3R-niobium disulphide [R3m, No. 160] by r²SCAN+D3(BJ) => DOS within ~0.2 eV of E_F 0.924 states/eV per atom, mean carrier speed at the Fermi energy 2.185 10⁵ m/s
Na2PbGeTe4 [I-42m, No. 121] by TASK => calculated band gap 1.00 eV
ordered LaYP0.5Sb0.5Bi [P2/m, No. 10] by r²SCAN => mean nearest-neighbour (NN) distance of yttrium for a coordination number of 6 3.161 Å
ordered BeSe0.5Te0.5 [I-42d, No. 122], (100) plane strained biaxially by +0.75% by PBEsol => minimum optical phonon frequency ω_min at the Γ point (imaginary modes negative) 109.4 cm-1, mean clamped-ion dielectric constant 6.939, directionally averaged long-wavelength refractive index 2.634